r2SCAN + SOC predicts that C22H22O4 in #2 has a magnitude of the valence-band spin splitting of 0.00 meV, a spin-splitting coefficient α_VB of 0.00 eV Å, a conduction-band spin splitting Δ_c of 0.00 meV and a k-linear conduction-band spin-splitting coefficient of 0.00 eV Å.
r2SCAN + SOC predicts that calcium sulphite (CaSO3) in #40 has a magnitude of the valence-band spin splitting of 0.00 meV and a conduction-band spin splitting Δ_c of 2 meV.
r2SCAN + SOC gives H26Mg7Sr6 in #12 a magnitude of the valence-band spin splitting of 0.00 meV, a spin-splitting coefficient α_VB of 0.00 eV Å, a conduction-band spin splitting Δ_c of 0.00 meV and a k-linear conduction-band spin-splitting coefficient of 0.00 eV Å.
r2SCAN + SOC gives Rb2HgGeBr6 in R-3 a magnitude of the valence-band spin splitting of 0.00 meV, a spin-splitting coefficient α_VB of 0.00 eV Å, a conduction-band spin splitting Δ_c of 0.00 meV and a k-linear conduction-band spin-splitting coefficient of 0.00 eV Å.
r2SCAN + SOC gives CsAlP2Se7 in C2 a magnitude of the valence-band spin splitting of 15 meV, a conduction-band spin splitting Δ_c of 13 meV and a k-linear conduction-band spin-splitting coefficient of 0.30 eV Å.
r2SCAN + SOC gives C18H16O5 in #2 a magnitude of the valence-band spin splitting of 0.00 meV, a spin-splitting coefficient α_VB of 0.00 eV Å, a conduction-band spin splitting Δ_c of 0.00 meV and a k-linear conduction-band spin-splitting coefficient of 0.00 eV Å.
r2SCAN + SOC gives AgKSe2 in #15 a magnitude of the valence-band spin splitting of 0.00 meV, a spin-splitting coefficient α_VB of 0.00 eV Å, a conduction-band spin splitting Δ_c of 0.00 meV and a k-linear conduction-band spin-splitting coefficient of 0.00 eV Å.
r2SCAN + SOC predicts that Na2Sb2Se6Zr in #12 has a magnitude of the valence-band spin splitting of 0.00 meV, a spin-splitting coefficient α_VB of 0.00 eV Å, a conduction-band spin splitting Δ_c of 0.00 meV and a k-linear conduction-band spin-splitting coefficient of 0.00 eV Å.